We ran r2SCAN on monoclinic Al$_2$In$_2$SeS$_3$ (space group C2/m, monoclinic) (C2/m order with 60% unlike pairs) and found that its E$_f$ is -0.92 eV atom⁻¹.

When tetragonal ScCuMg$_2$S$_4$ (space group I-42m, tetragonal) is calculated with LDA (remark: doubtful: it includes the strain energy of another functional's geometry), the E$_f$ is -1.35 eV atom⁻¹.

We ran PBEsol on CaSbAsO6 (space group P312) and found that its E$_f$ is -1.89 eV atom⁻¹.

We ran PBEsol on tetragonal Au$_2$SrBaS$_2$Cl$_2$ (space group P4mm, tetragonal) and found that its E$_f$ is -1.33 eV atom⁻¹.

We ran HSE06 on hexagonal YSeF (space group P6$_3$/mmc, hexagonal) and found that its E$_f$ is -3.11 eV atom⁻¹.

When Co2Cu2GaSb (space group P-6m2) is calculated with PBEsol, the E$_f$ is -0.01 eV atom⁻¹.

When In4AsSb3 (space group Pc) is calculated with PBEsol, the E$_f$ is -0.09 eV atom⁻¹.

When cubic Cs$_3$SbBr$_6$ (space group Fm-3m, cubic) is calculated with WC, the E$_f$ is -1.65 eV atom⁻¹.

We ran SevenNet-0 (machine-learned potential) on monoclinic SnMg$_2$Ge$_2$O$_8$ (space group C2/m, monoclinic) and found that its E$_f$ is -2.00 eV atom⁻¹.

We ran r2SCAN on orthorhombic CdPb$_3$S$_4$ (space group Pmn2$_1$, orthorhombic) and found that its E$_f$ is -0.65 eV atom⁻¹.

We ran RPA@r2SCAN on trigonal LiGeBiTe$_3$ (space group P3m1, trigonal) and found that its E$_f$ is -0.37 eV atom⁻¹.

When CuCoSn4 (space group I422) is calculated with PET-OMat-S (machine-learned potential), the E$_f$ is -0.01 eV atom⁻¹.

We ran vdW-DF2 on TiNbSe2Te2 (space group C2/m) and found that its E$_f$ is -0.65 eV atom⁻¹.

When monoclinic Na$_2$CN$_2$ (space group C2/m, monoclinic) is calculated with PET-OMat-S+D3(BJ) (machine-learned potential), the E$_f$ is -0.61 eV atom⁻¹.

We ran PBEsol on monoclinic GaZnCuSe$_3$ (space group Cm, monoclinic) and found that its E$_f$ is -0.49 eV atom⁻¹.

We ran r2SCAN on rhombohedral Be$_3$Zn$_4$Se$_3$Te$_4$ (space group R3m, rhombohedral) and found that its E$_f$ is -0.64 eV atom⁻¹.

When trigonal SnV$_6$Ta$_4$Si (space group P-3m1, trigonal) is calculated with PBEsol, the E$_f$ is -0.22 eV atom⁻¹.

When triclinic C$_{10}$H$_8$Br$_2$Cl$_2$P$_2$Pt (space group P-1, triclinic) is calculated with r2SCAN (remark: doubtful: it includes the strain energy of another functional's geometry), the E$_f$ is -0.13 eV atom⁻¹.

We ran r2SCAN on RuPtNi4 (space group C2/m) (remark: doubtful: it includes the strain energy of another functional's geometry) and found that its E$_f$ is 0.08 eV atom⁻¹.

When rhombohedral Zr$_3$N$_2$ (space group R-3c, rhombohedral) is calculated with revTPSS (remark: doubtful: it includes the strain energy of another functional's geometry), the E$_f$ is -1.53 eV atom⁻¹.

We ran vdW-DF-C09 on monoclinic Zn$_2$Cd$_2$Se$_3$Te (space group C2, monoclinic) (remark: doubtful: it includes the strain energy of another functional's geometry) and found that its E$_f$ is -0.48 eV atom⁻¹.

We ran vdW-DF-cx on monoclinic TaAg$_2$PO$_6$ (space group C2/m, monoclinic) (remark: doubtful: it includes the strain energy of another functional's geometry) and found that its E$_f$ is -1.90 eV atom⁻¹.

We ran r2SCAN on tetragonal Ga$_2$Hf$_3$ (space group P4/mbm, tetragonal) and found that its E$_f$ is -0.52 eV atom⁻¹.

When rhombohedral Pt$_3$S$_5$Se (space group R3, rhombohedral) is calculated with TPSS (remark: doubtful: it includes the strain energy of another functional's geometry), the E$_f$ is -0.28 eV atom⁻¹.

We ran PBEsol on rhombohedral PbSrSSe (space group R3m, rhombohedral) and found that its E$_f$ is -1.32 eV atom⁻¹.

When tetragonal RhRuTi$_6$ (space group I4/mmm, tetragonal) is calculated with MS-PBEl, the E$_f$ is -0.42 eV atom⁻¹.

When monoclinic SnGaMg$_5$Ca (space group C2/c, monoclinic) is calculated with optB86b-vdW (remark: doubtful: it includes the strain energy of another functional's geometry), the E$_f$ is -0.22 eV atom⁻¹.

We ran SevenNet-0 (machine-learned potential) on trigonal Cu$_4$NiIr$_5$ (space group P3m1, trigonal) and found that its E$_f$ is 0.09 eV atom⁻¹.

We ran PET-OMat-S (machine-learned potential) on tetragonal Au$_3$PS$_4$ (space group I-42m, tetragonal) and found that its E$_f$ is 0.04 eV atom⁻¹.

When GdS2 (space group P21/c) is calculated with PET-OMat-S (machine-learned potential), the E$_f$ is -1.75 eV atom⁻¹.

We ran vdW-DF on tetragonal Bi$_3$Se$_3$O$_2$ (space group I4/mmm, tetragonal) (remark: doubtful: it includes the strain energy of another functional's geometry) and found that its E$_f$ is -0.65 eV atom⁻¹.

We ran MACE-MPA-0 (machine-learned potential) on tetragonal Pb$_4$CdSe$_5$ (space group I4/mmm, tetragonal) and found that its E$_f$ is -0.54 eV atom⁻¹.